Simulation summary

With DFT-PBEsol, we obtain for the (11-20) surface of CdMgSTe (P3m1) (6.5 Å film) a surface formation energy of 0.32 J/m².

With DFT-PBE, we obtain for a (100)-oriented surface of IrRu₃ (No. 44) (8.1 Å film) a work function Φ of 4.61 eV.